Crystal	Space group	System	Functional	Result
TiNbMo2	Imm2	(010) surface, 8.9 Å film	DFT-r2SCAN	electronic DOS in a window of about ±0.2 eV centered on the Fermi energy 1.000 states/eV per atom
AlGa$_{2}$NP$_{2}$	-	thin film exposing the (010) face, about 7 Å thick (on the ordered crystal's own axes), with Sb for the outermost P	HSE06@PBE	calculated smallest valence-to-conduction band gap at the same k-point 2.169 eV